First-principles data

With r²SCAN, we obtain for an O atom (neighbours Ga at 1.80 Å (which has 2 O), Ga at 1.86 Å (4 O), Zn at 2.04 Å (4 O); 3.03 Å from the defect) at an O vacancy holding one H (charge 0; as H on metal; the missing O was bonded to 2 Ga and 1 Zn; nearest metals Ga at 2.1 Å, Ga at 2.5 Å, Zn at 2.7 Å, Ga at 3.4 Å and In at 3.4 Å) in low-density amorphous structure of InGaZnO₄ at 5.24 grams per cubic centimetre (remark: a learned potential made the glass; this form is never the stable one in HSE06) a s-orbital spin population in the atom's PAW sphere of 0.006 electrons and a l = 1 projected spin population in the atom's PAW augmentation sphere of 0.079 electrons.
With LAK on r2SCAN geometries, we obtain for an In atom (neighbours O at 2.05, 2.09, 2.13, 2.16 and 2.18 Å; nearest metal Zn at 2.94 Å; 4.96 Å from the defect) at an O vacancy with one H 3.4 Å away (charge 0; as H on metal; the missing O was bonded to 2 Ga and 1 Zn; the metals nearest to the vacant site are Ga at 1.3 Å, Ga at 2.0 Å, Zn at 2.6 Å, Zn at 3.1 Å and Zn at 3.4 Å) in amorphous In-Ga-Zn-O (In:Ga:Zn = 1:1:2) (remark: a learned potential made the glass; this form is never the stable one in HSE06) a s-orbital spin population in the atom's PAW sphere of 0.003 electrons, a l = 1 projected spin population in the atom's PAW augmentation sphere of 0.002 electrons and an on-site d spin population (PAW sphere) of 0.001 electrons.
Calculations on an O atom (neighbours Ga at 1.82 Å (which has 4 O), Ga at 1.85 Å (3 O), Ga at 2.18 Å (5 O); 2.17 Å from the defect) at an O vacancy with one H 3.4 Å away (charge 0; as H on metal; the missing O was bonded to 3 Ga; the metals nearest to the vacant site are Ga at 2.2 Å, Ga at 2.4 Å, Ga at 2.6 Å, Ga at 3.1 Å and Ga at 3.3 Å) in amorphous Ga2O3 with HSE06 on r2SCAN geometries (remark: a learned potential made the glass; this form is never the stable one in HSE06) yield a s-orbital spin population in the atom's PAW sphere of 0.006 electrons and a l = 1 projected spin population in the atom's PAW augmentation sphere of 0.048 electrons.
Calculations on an O atom (neighbours Zn at 1.98 Å (which has 4 O), Zn at 2.02 Å (4 O), Zn at 2.02 Å (4 O), In at 2.13 Å (4 O); 4.78 Å from the defect) at an O vacancy holding one H (charge 0; as H on metal; the missing O was bonded to 1 In and 3 Zn; nearest metals Zn at 1.9 Å, Zn at 2.2 Å, Zn at 2.2 Å, In at 2.7 Å and Zn at 3.1 Å) in amorphous ternary oxide containing indium and zinc in a mole ratio of 1 to 5 with HSE06 on r2SCAN geometries (remark: a learned potential made the glass; it may ionize in a larger cell; this form is never the stable one in HSE06) yield a s-orbital spin population in the atom's PAW sphere of 0.005 electrons and a l = 1 projected spin population in the atom's PAW augmentation sphere of 0.045 electrons.
Calculations on an O atom (neighbours Ga at 1.86 Å (which has 4 O), In at 2.10 Å (4 O), In at 2.27 Å (6 O); 3.09 Å from the defect) at an O vacancy with one H 3.0 Å away (charge 0; as H on metal; the missing O was bonded to 2 In, 1 Ga and 1 Zn; the metals nearest to the vacant site are In at 1.9 Å, In at 2.0 Å, In at 2.6 Å, In at 2.9 Å and In at 3.4 Å) in amorphous In-Ga-Zn oxide (In:Ga:Zn = 2:3:1) with r²SCAN (remark: a learned potential made the glass; the structure isn't a minimum in HSE06; this form is never the stable one in HSE06) yield a s-orbital spin population in the atom's PAW sphere of 0.008 electrons and a l = 1 projected spin population in the atom's PAW augmentation sphere of 0.087 electrons.
With r²SCAN, we obtain for a Ga atom (neighbours O at 1.82, 1.82, 1.84 and 1.97 Å; nearest metal Zn at 3.06 Å; 5.07 Å from the defect) at an O vacancy holding one H (charge 0; as H on metal; the missing O was bonded to 2 Ga and 1 Zn; nearest metals Ga at 1.8 Å, Zn at 2.0 Å, Ga at 2.4 Å, Ga at 2.6 Å and Zn at 3.2 Å) in amorphous Ga-Zn oxide (Ga:Zn = 2:1) (remark: a learned potential made the glass; it may ionize in a larger cell; this form is never the stable one in HSE06) a s-orbital spin population in the atom's PAW sphere of 0.006 electrons, a l = 1 projected spin population in the atom's PAW augmentation sphere of 0.003 electrons and an on-site d spin population (PAW sphere) of 0.001 electrons.
Calculations on an O atom (neighbours Ga at 1.89 Å (which has 4 O), Ga at 1.90 Å (4 O), Ga at 1.96 Å (3 O); 2.48 Å from the defect) at an O vacancy holding one H (charge 0; as H on metal; the missing O was bonded to 1 In, 1 Ga and 1 Zn; nearest metals Ga at 1.8 Å, Zn at 2.2 Å, In at 2.5 Å, Zn at 3.2 Å and Ga at 3.2 Å) in amorphous In-Ga-Zn oxide (In:Ga:Zn = 1:2:1) with LAK on r2SCAN geometries (remark: a learned potential made the glass; this form is never the stable one in HSE06) yield a s-orbital spin population in the atom's PAW sphere of 0.012 electrons and a l = 1 projected spin population in the atom's PAW augmentation sphere of 0.063 electrons.
With r²SCAN, we obtain for an O atom (neighbours Ga at 1.82 Å (which has 3 O), Ga at 1.88 Å (4 O), Ga at 2.19 Å (5 O); 2.92 Å from the defect) at an O vacancy (charge +1; the missing O was bonded to 3 Ga; nearest metals Ga at 1.6 Å, Ga at 1.8 Å, Ga at 2.1 Å, In at 3.1 Å and Ga at 3.6 Å) in amorphous ternary oxide containing indium and gallium in a mole ratio of 1 to 2 (remark: a learned potential made the glass; it may ionize in a larger cell; this form is never the stable one in HSE06) a s-orbital spin population in the atom's PAW sphere of 0.006 electrons and a l = 1 projected spin population in the atom's PAW augmentation sphere of 0.049 electrons.
Calculations on a Zn atom (neighbours O at 1.90, 1.96, 1.98 and 2.06 Å; nearest metal Zn at 3.00 Å; 2.45 Å from the defect) at an O vacancy with two H 3.8 and 4.0 Å away (charge +1; as unbonded H and H on metal; the missing O was bonded to 3 Ga; the metals nearest to the vacant site are Ga at 1.7 Å, Ga at 2.1 Å, Ga at 2.5 Å, Ga at 3.0 Å and Ga at 3.4 Å) in amorphous ternary oxide containing gallium and zinc in a mole ratio of 5 to 1 with HSE06 on r2SCAN geometries (remark: a learned potential made the glass; this form is never the stable one in HSE06) yield a s-orbital spin population in the atom's PAW sphere of -0.003 electrons, a l = 1 projected spin population in the atom's PAW augmentation sphere of -0.002 electrons and an on-site d spin population (PAW sphere) of 0.004 electrons.
With LAK on r2SCAN geometries, we obtain for a Zn atom (neighbours O at 1.96, 1.97 and 2.10 Å; nearest metal In at 2.96 Å; 5.23 Å from the defect) at an O vacancy holding one H (charge 0; as H on metal; the missing O was bonded to 2 In and 2 Zn; nearest metals In at 2.0 Å, Zn at 2.1 Å, Zn at 2.3 Å, In at 2.6 Å and Zn at 2.7 Å) in amorphous ternary oxide containing indium and zinc in a mole ratio of 1 to 3 (remark: a learned potential made the glass; it may ionize in a larger cell; this form is never the stable one in HSE06) a s-orbital spin population in the atom's PAW sphere of 0.050 electrons, a l = 1 projected spin population in the atom's PAW augmentation sphere of 0.036 electrons and an on-site d spin population (PAW sphere) of 0.009 electrons.
With r²SCAN, we obtain for an In atom (neighbours O at 2.11, 2.13, 2.16 and 2.22 Å; nearest metal In at 3.13 Å; 1.75 Å from the defect) with the most spin in its sphere at an O vacancy (charge +1; the missing O was bonded to 2 In and 1 Ga; nearest metals In at 1.8 Å, In at 2.2 Å, Ga at 2.8 Å, In at 3.2 Å and In at 3.5 Å) in amorphous In-Ga-Zn oxide (In:Ga:Zn = 10:1:1) (remark: a learned potential made the glass; it may ionize in a larger cell; this form is never the stable one in HSE06) a s-orbital spin population in the atom's PAW sphere of 0.139 electrons, a l = 1 projected spin population in the atom's PAW augmentation sphere of 0.088 electrons and an on-site d spin population (PAW sphere) of 0.003 electrons.
Calculations on an O atom (neighbours Ga at 1.82 Å (which has 3 O), Ga at 1.87 Å (4 O), Ga at 1.91 Å (5 O); 3.06 Å from the defect) at an O vacancy holding one H (charge 0; as H on metal; the missing O was bonded to 1 In and 2 Ga; nearest metals Ga at 1.8 Å, Ga at 2.2 Å, In at 2.2 Å, Ga at 2.9 Å and Ga at 3.3 Å) in amorphous ternary oxide containing indium and gallium in a mole ratio of 1 to 5 with r²SCAN (remark: a learned potential made the glass; it may ionize in a larger cell; this form is never the stable one in HSE06) yield a s-orbital spin population in the atom's PAW sphere of 0.006 electrons and a l = 1 projected spin population in the atom's PAW augmentation sphere of 0.036 electrons.